At the Meep, on r2SCAN level, PuAl3 in Pm-3m shows a wire-grid extinction ratio (ER) at λ = 365 nm of 31.8 dB and a wire-grid polarizer transmittance at 365 nm of 66 %.
At the r²SCAN level, Sr3IrO6 in P21/c shows a total magnetic moment per atom of 0.00 μB/atom.
According to r²SCAN, Pd2Sr2Ge in Fdd2, orthorhombic has a density of 6.40 g/cm³, an E_compound − E_competing phases of -37 meV per atom, a cohesive energy of 3.89 eV per atom and a N(E_F) of 0.10 per eV per atom.
According to r2SCAN+rVV10, Bi2SrTe4 in R-3m, rhombohedral has a largest longitudinal-mode acousto-optic figure of merit of 2101 10⁻¹⁵ s³/kg, a max. Brillouin FOM (n⁷p²/ρv) of 36131.8 10⁻⁹ m² s/kg, a pressure coefficient of the mean refractive index of 146.88 10⁻³ per GPa and a largest stress-optical coefficient of 169.03 per TPa.
According to r²SCAN, the (100) ZrHf3N surface in Cm, monoclinic has a surface formation energy of 2.15 J/m^2.
According to r2SCAN+U, MgCu2O3 in Cmmm, orthorhombic has a ΔE_f of -1.31 eV per atom.
At the strained cells' stresses (r2SCAN+rVV10) level, 2H-GaS shows a P-wave modulus M as provided to AMSET of 67 GPa.
At the r²SCAN level, Hf2C in Fd-3m, cubic shows a total magnetic moment per atom of 0.00 μB/atom.
At the HSE level, MnBiCa2O6 in Cmc2_1, orthorhombic (remark: without scattering by spins) shows an aa component of the lattice thermal conductivity tensor at 300 K (phonon Boltzmann equation, DFT-HSE06) of 1.84 W m-1 K-1, a HSE06-BTE κ_l ∥ b at 300 K of 0.90 W m-1 K-1, a κ_L,c (300 K, BTE, HSE06) of 2.89 W m-1 K-1, a direction-averaged LTC in the isotopically pure limit at 300 K (phonon BTE at the HSE06 level) of 1.88 W m-1 K-1 and a highest principal lattice thermal conductivity at 300 K from the Peierls–Boltzmann equation with the HSE06 hybrid functional of 2.89 W m-1 K-1.
At the GGA-PBEsol level, MoSc2 in I4/mmm, tetragonal shows a shear modulus of elasticity of 21 GPa and a tensile modulus of 58 GPa.
At the r²SCAN level, CoTi5Sb2 in I4/mcm, tetragonal shows a ΔE_f of -0.47 eV per atom.
According to r2SCAN+rVV10, GaCdAgTe3 in I-42d, tetragonal has a density of 5.90 g/cm³, an E_compound − E_competing phases of 10 meV per atom and a cohesive energy of 2.87 eV per atom.